According to r2SCAN meta-GGA, CoFe in R-3m has a net magnetic moment of 0.00 μB per atom. Experiment gives CoFe (CsCl type (B2), Pm-3m) a saturation moment per atom of 2.35 μB (atomically ordered).
At the revPBE level, Sn$_2$Cu$_2$AuNi$_3$ in Pm, #6 ((001)-plane biaxial strain: -1.2%) shows a density of states within about 0.2 eV of the Fermi level of 0.534 states/eV per atom, an energy relative to the unstrained cell of 1.887 meV/atom and a mean in-plane stress, positive in tension of -0.447 GPa.
According to revPBE+D3(BJ), cadmium sulfide (CdS) in R3m, #160 (remark: doubtful: it includes the strain energy of another functional's geometry) has a formation energy of -0.68 eV per atom. As measured, CdS (α, wurtzite, P63mc) has a formation enthalpy of -34.5 kcal/mol (298 K).
At the GGA-PBEsol level, Ga$_2$InSb$_3$ in C222, #21 (remark: without LO-TO splitting) shows a highest zone-center phonon frequency of 208 cm⁻¹.
According to MACE-MPA-0+D3(BJ) (machine-learned potential), In8Se7S in P3m1 (remark: without LO-TO splitting) has a highest zone-center phonon frequency of 261 cm⁻¹.
At the MACE-MPA-0 (machine-learned potential) level, Ni$_3$Pt$_3$Mn$_2$ in Pmmm, #47 shows a bulk modulus of 206 GPa.
At the r2SCAN+rVV10 level, ordered Co$_2$Hf$_{0.5}$Zr$_{0.5}$Si$_2$ in P4/mmm, #123 shows a computed band gap of 0.00 eV.
According to PET-OMat-S (machine-learned potential), FeNiB in Ima2 (-2.4% uniaxial strain along [010]) has a volume of 8.8 Å³ per atom.
At the PET-OMat-S (machine-learned potential) level, Al$_6$CuAuHf$_4$ in C2/m, #12 shows a volume of 17.1 Å³ per atom.
According to HSEsol, a nanosheet of CrTaTe4 has a net magnetic moment of 0.48 μB per atom.
At the GGA-PBEsol level, TiAl2 in P-3m1 shows a density of states within about 0.2 eV of the Fermi level of 0.928 states/eV per atom, a Drude plasma energy (mean over directions) of 5.441 eV, a Drude plasma energy (in the basal plane) of 5.808 eV, a Drude plasma energy (along c) of 4.618 eV, a resistivity times mean free path, ρλ (mean over directions) of 7.752 10⁻¹⁶ Ω m² and a resistivity times mean free path, ρλ (in the basal plane) of 6.958 10⁻¹⁶ Ω m².
According to rSCAN, beta-titanium has a density of states within about 0.2 eV of the Fermi level of 2.202 states/eV per atom and a mean Fermi velocity of 3.049 10⁵ m/s.